Simulation summary

Calculations on C on O's site in wurtzite ZnO [P63mc] with r2SCAN (remark: the spin is unsure; this charge state isn't settled) yield a m$_{loc}$(C), q = +3, PAW-sphere projection of 0.24 μB.

Calculations on C on S's site in Zn4SeS3 [P-43m] (an ordered alloy) with r2SCAN (remark: the spin is unsure) yield a m$_{loc}$(C), q = -1, PAW-sphere projection of 0.32 μB.

With r2SCAN, we obtain for interstitial C in Ga3AlP4 [P-43m] (an ordered alloy) (remark: the spin is unsure; a lower state may be missing) a m$_{loc}$(C), q = -1, PAW-sphere projection of 0.34 μB.